Calculated properties

1. YNbPt₂ intermetallic (Amm2, No. 38): PBEsol formation energy -0.74 eV per atom
2. tantalum vanadium nitride TaVN₂ (P4/mmm, No. 123): SCAN (remark: doubtful: it includes the strain energy of another functional's geometry) formation energy -1.06 eV per atom
3. HfZr2N3 (P-6m2): SCAN (remark: doubtful: it includes the strain energy of another functional's geometry) formation energy -1.95 eV per atom
4. zirconium hafnium silicide ZrHfSi₂ (Pmmm, No. 47): LDA formation energy -0.59 eV per atom
5. Ga₄NP₂Sb (P4̄m2, No. 115): r²SCAN formation energy -0.23 eV per atom
6. Zn₂SSe (P3m1, No. 156): PBEsol formation energy -0.72 eV per atom
7. gadolinium orthogallate (R3c, No. 161): PBEsol formation energy -2.76 eV per atom
8. MnFeNi2 (Pmm2): MACE-MPA-0 (machine-learned potential) formation energy -0.04 eV per atom
9. SnZrPbSrO₆ (Pm, No. 6): PBE formation energy -2.34 eV per atom
10. B2NSb (R3m): PET-OMat-S (machine-learned potential) formation energy 0.75 eV per atom
11. K2HgF2Cl2 (I4/mmm): PBEsol formation energy -1.74 eV per atom
12. RuIrO3 (R3c): PBE formation energy -0.51 eV per atom
13. ZrTiCN (R3m, No. 160): r²SCAN formation energy -1.51 eV per atom
14. In3Ga5TeSe7 (Cm): PBE+D4 (remark: doubtful: it includes the strain energy of another functional's geometry) formation energy -0.46 eV per atom
15. cadmium zinc selenide CdZnSe₂ (P3m1, No. 156): PBEsol formation energy -0.59 eV per atom
16. hafnium zirconium titanium oxide HfZrTi₂O₈ (Pmm2, No. 25): r2SCAN+D3(BJ) (remark: doubtful: it includes the strain energy of another functional's geometry) formation energy -3.46 eV per atom
17. magnesium zinc telluride MgZn₂Te₃ (P3m1, No. 156): MACE-MPA-0 (machine-learned potential) formation energy -0.62 eV per atom
18. magnesium nickel fluoride MgNiF₄ (Cmmm, No. 65): PBE formation energy -2.64 eV per atom
19. LaBi₂ intermetallic (Cmce, No. 64): PET-OMat-S (machine-learned potential) formation energy -0.70 eV per atom
20. aluminum orthotantalate (P4̄m2, No. 115): r²SCAN formation energy -2.98 eV per atom
21. ReWSe₂Te₂ (P3m1, No. 156): optB88-vdW (remark: doubtful: it includes the strain energy of another functional's geometry) formation energy 0.00 eV per atom
22. hafnium ruthenium nitride HfRuN₂ (P3̄m1, No. 164): PBE (remark: doubtful) formation energy -0.33 eV per atom
23. MnFePtNi intermetallic (P4mm, No. 99): MACE-MPA-0 (machine-learned potential) formation energy -0.14 eV per atom
24. NbW3Te8 (Pm): r²SCAN (remark: doubtful: it includes the strain energy of another functional's geometry) formation energy -0.20 eV per atom